Calculated properties

Within ωB97M-V//r2SCAN+rVV10, the reaction O-H* + MoO2Br2 → O-MoOBr2(OH)* on amorphous Al2O3 with 7.2 OH per nm² (1.11 nm² cell) (remark: r2SCAN+rVV10 missed its lab check on barriers; one patch of a glass that a learned potential made; the slab has a lower form) is found to have an apparent activation energy relative to the separated reactants of -0.59 eV.
Within r2SCAN+rVV10, the reaction MoO2Cl2 → MoOCl2* + O* at a full inhibitor layer of thiophene (bound by thiophene → C4H4S*; 2.6 per nm²) on pristine Mo(110) (1.54 nm² cell) (remark: not checked against measurements) is found to have an apparent activation energy relative to the separated reactants of -1.50 eV, an activation energy E_a referenced to the adsorbed state of 0.79 eV, a ΔE_TS = E_TS(with inhibitor) − E_TS(without inhibitor), best site on each surface of 3.66 eV and an energy of the adsorbed products relative to the separated reactants of -1.53 eV.
Within rev-vdW-DF2//r2SCAN+rVV10, the reaction O-H* + AlMe2(OiPr) → O-AlMe2* + iPrOH (AlMe2(OiPr) = isopropoxodimethylaluminium) at a full inhibitor layer of acetic acid (bound by AcOH + OH* → C2H3O2* + H2O; 3.4 per nm²), less one molecule per cell, on amorphous SiO₂ film surface with an areal OH density of 4.1/nm² (1.45 nm² cell) (remark: not checked against measurements; one patch of a glass that a learned potential made; the slab has a lower form) is found to have an apparent activation energy relative to the separated reactants of -0.86 eV, an activation energy E_a referenced to the adsorbed state of 0.39 eV, an energy of the adsorbed products relative to the separated reactants of -1.71 eV and an overall reaction energy, separated reactants to separated products of -0.72 eV.
The reaction [C2H3O2]* + HfCl4 → Cl* + [C2H3O2]HfCl3 at a full inhibitor layer of acetic acid (bound by AcOH + NH2* → C2H3O2* + NH3; 4.3 per nm²) on amorphous Si₃N₄ with 4.3×10¹⁴ cm⁻² NH₂ and 4.3×10¹⁴ cm⁻² NH (1.16 nm² cell) was studied in HSE06-D3(BJ)//r2SCAN+rVV10 (remark: not checked against measurements; its edge-sharing tetrahedra may be unusually reactive; one patch of a glass that a learned potential made; the slab has a lower form), where its apparent activation energy relative to the separated reactants equals 1.08 eV, its activation energy E_a referenced to the adsorbed state equals 2.90 eV, its energy of the adsorbed products relative to the separated reactants equals -0.54 eV and its overall reaction energy, separated reactants to separated products equals 0.19 eV.
The reaction [C2H5S]* + HfCl4 → Cl* + [C2H5S]HfCl3 at a full inhibitor layer of ethanethiol (bound by EtSH → C2H5S* + ½ H2; 6.3 per nm²) on bare Ru(0001) (1.57 nm² cell) was studied in optB88-vdW//r2SCAN+rVV10 (remark: not checked against measurements; from a constrained structure, not a true saddle), where its apparent activation energy relative to the separated reactants equals 1.26 eV and its activation energy E_a referenced to the adsorbed state equals 1.69 eV.
The reaction Si-O + NH3 → Si-NH2 + H-O of one molecule with one Si-O bond in Al₂SiO₅ in non-crystalline form (at one 1.57 Å bond picked for a low transition state, with the attacked Si bonded to 4 O, and the leaving O to 1 Si and 1 Al at an angle of 147° to the bond) was studied in r2SCAN+rVV10 (remark: barely checked against measurements; a learned potential made the glass; other bonds change too; probably about 0.2 eV too low, to judge by coupled cluster on molecules; the search is unsure in glasses with a metal; the attacked bond doesn't fully break), where its TS energy (relative to the isolated molecule and bare glass) equals 0.63 eV.
Within rev-vdW-DF2//r2SCAN+rVV10, the reaction SiMe3(NMe2) → SiMe3* + NMe2* (dissociative adsorption) on pristine TiN(100) surface (1.16 nm² cell) (remark: r2SCAN+rVV10 missed its lab check on barriers; a lower path may exist) is found to have a TS energy vs. separated reactants of 0.26 eV and a reverse barrier height E_b,rev of 0.51 eV.
The reaction HfCp(NMe2)3 → Hf(C5H5)(NMe2)2* + NMe2* (HfCp(NMe2)3 = (cyclopentadienyl)tris(dimethylamido)hafnium) at a full inhibitor layer of butylphosphonic acid (bound by BuPO3H2 → PC4H10O3* + ½ H2; 5.4 per nm²) on pristine Cu(111) (1.48 nm² cell) was studied in optB88-vdW//r2SCAN+rVV10 (remark: not checked against measurements; a surface atom is drawn up, over an unknown barrier; from a constrained structure, not a true saddle; its electronic state is in doubt; the inhibitors move aside, over an unknown barrier), where its apparent activation energy relative to the separated reactants equals 2.67 eV, its activation energy E_a referenced to the adsorbed state equals 3.44 eV and its ΔE_TS = E_TS(with inhibitor) − E_TS(without inhibitor), best site on each surface equals 3.06 eV.
Within rev-vdW-DF2//r2SCAN+rVV10, the reaction Hf(OtBu)4 → C16H35HfO4* + H* (by C-H scission; Hf(OtBu)4 = tetrakis(tert-butoxo)hafnium) at a full inhibitor layer of pyridine (bound by pyridine → C5H4N* + ½ H2; 4.7 per nm²) on pristine W(110) (1.48 nm² cell) (remark: not checked against measurements; the inhibitors move aside, over an unknown barrier) is found to have an apparent activation energy relative to the separated reactants of 2.41 eV, an activation energy E_a referenced to the adsorbed state of 3.19 eV, a ΔE_TS = E_TS(with inhibitor) − E_TS(without inhibitor), best site on each surface of 4.63 eV and an energy of the adsorbed products relative to the separated reactants of 1.97 eV.
The reaction [C6H6N]* + MoCl5 → Cl* + [C6H6N]MoCl4 at a full inhibitor layer of aniline (bound by aniline + OH* → C6H6N* + H2O; 2.7 per nm²) on amorphous TiO₂ film surface with an areal OH density of 4.1/nm² (1.46 nm² cell) was studied in HSE06-D3(BJ)//r2SCAN+rVV10 (remark: not checked against measurements; from a constrained structure, not a true saddle; one patch of a glass that a learned potential made; the products lie above the transition state), where its apparent activation energy relative to the separated reactants equals -1.55 eV.
The reaction B-N + H2 → B-H + H-N of one molecule with one B-N bond in amorphous SiBCN containing 8 atomic percent hydrogen (modeled as Si₂₈B₂₄N₅₄C₈H₁₀) (at one 1.46 Å bond picked for a low transition state, with the attacked B bonded to 1 N and 2 C, and the leaving N to 1 B and 2 Si at angles of 98° and 130° to the bond) was studied in r2SCAN on r2SCAN+rVV10 geometries (remark: barely checked against measurements; the glass is a bond-switching model; this glass's gap and easiest reactions may be those of defects; probably about 0.2 eV too low, to judge by coupled cluster on molecules; the attacked bond doesn't fully break), where its TS energy (relative to the isolated molecule and bare glass) equals 1.10 eV and its ΔE‡ relative to the molecule's lowest minimum beside the bond equals 1.16 eV.